DFT results

Compound & Symmetry & Method & Result \\
\hline
Cu3VO4 & R3c & r²SCAN+U & density ρ 5.08 g/cc; energy relative to competing phases 76 meV atom⁻¹ \\
CsTaS3 & P2_1 & r²SCAN+rVV10 & density ρ 4.91 g/cc; energy relative to competing phases -42 meV atom⁻¹; cohesive energy 5.04 eV atom⁻¹ \\
(COS)(CO2)5 & P2_1 & r²SCAN+rVV10 & density ρ 1.72 g/cc; energy relative to competing phases 35 meV atom⁻¹; cohesive energy 5.72 eV atom⁻¹ \\
NaLi2NbSi4O12 & P2/c & r2SCAN meta-GGA & density ρ 3.30 g/cc; energy relative to competing phases 50 meV atom⁻¹; cohesive energy 5.99 eV atom⁻¹ \\
Pa(OH)5·H2O & Cm & r²SCAN+rVV10 & density ρ 4.69 g/cc; energy relative to competing phases 58 meV atom⁻¹; cohesive energy 4.57 eV atom⁻¹ \\
Sm3Ru4Ge13 & P-4m2 & r2SCAN meta-GGA & density ρ 7.22 g/cc; energy relative to competing phases 100 meV atom⁻¹; N(E_F) 0.30 per eV per atom \\
ordered W0.5Mo0.5Te2 & Pmc2_1 & vdW-DF-cx & density ρ 8.81 g/cc; energy relative to competing phases 13 meV atom⁻¹ \\
Li7BiTe2 & Immm & r²SCAN+rVV10 & density ρ 4.01 g/cc; energy relative to competing phases 37 meV atom⁻¹; cohesive energy 2.81 eV atom⁻¹ \\
Sr4CuFeGe2O12 & P4/mmm & r2SCAN meta-GGA & density ρ 6.04 g/cc; energy relative to competing phases 80 meV atom⁻¹; cohesive energy 5.05 eV atom⁻¹ \\
BaCu8In7O15F & Cm & HSE06 hybrid DFT & density ρ 6.11 g/cc; energy relative to competing phases 79 meV atom⁻¹ \\
CsSnTe2 & P-1 & r²SCAN+rVV10 & density ρ 4.85 g/cc; energy relative to competing phases 42 meV atom⁻¹; cohesive energy 3.00 eV atom⁻¹ \\
Mn4ScN5 & C2/m & r2SCAN meta-GGA & density ρ 5.77 g/cc; energy relative to competing phases 32 meV atom⁻¹; cohesive energy 4.96 eV atom⁻¹; N(E_F) 0.31 per eV per atom \\
Ba4Sr4Y4Al3SiO17N2F & Cm & r2SCAN meta-GGA & density ρ 5.51 g/cc; cohesive energy 6.12 eV atom⁻¹ \\
Tc3GeAs6 & R-3m & r²SCAN+rVV10 & density ρ 8.21 g/cc; energy relative to competing phases -41 meV atom⁻¹; cohesive energy 4.55 eV atom⁻¹ \\
GaSnI3 & R-3 & r²SCAN+rVV10 & density ρ 4.72 g/cc; energy relative to competing phases 85 meV atom⁻¹; cohesive energy 2.56 eV atom⁻¹ \\
Nb2SiCAs2 & P-4m2 & r2SCAN meta-GGA & density ρ 7.15 g/cc; cohesive energy 5.33 eV atom⁻¹; N(E_F) 0.251 per eV per atom \\
Mo3In & Pm-3n & r2SCAN meta-GGA & density ρ 10.14 g/cc; energy relative to competing phases 154 meV atom⁻¹; cohesive energy 4.69 eV atom⁻¹; N(E_F) 0.50 per eV per atom \\
Ta3Ru & P4/nmm & r2SCAN meta-GGA & density ρ 15.91 g/cc; energy relative to competing phases 16 meV atom⁻¹; cohesive energy 7.84 eV atom⁻¹; N(E_F) 0.43 per eV per atom \\
Zr3SnO8 & P-4m2 & r2SCAN meta-GGA & density ρ 5.06 g/cc; energy relative to competing phases 68 meV atom⁻¹; cohesive energy 6.79 eV atom⁻¹ \\
wurtzite GeC & - & r²SCAN+rVV10 & density ρ 5.94 g/cc; energy relative to competing phases 341 meV atom⁻¹; cohesive energy 5.54 eV atom⁻¹ \\
ZnSCl2 & R3 & r2SCAN meta-GGA & density ρ 2.45 g/cc; energy relative to competing phases 40 meV atom⁻¹; cohesive energy 2.73 eV atom⁻¹ \\
TmPt9Bi2 & P-3m1 & r2SCAN meta-GGA & density ρ 18.68 g/cc; energy relative to competing phases 109 meV atom⁻¹; N(E_F) 0.50 per eV per atom \\
Mo7Si16PO48 & P1 & r²SCAN+U & density ρ 3.79 g/cc; energy relative to competing phases 126 meV atom⁻¹ \\
Mg2TaIr2 & I4/mmm & r2SCAN meta-GGA & density ρ 12.12 g/cc; energy relative to competing phases 20 meV atom⁻¹; cohesive energy 5.66 eV atom⁻¹; N(E_F) 0.42 per eV per atom \\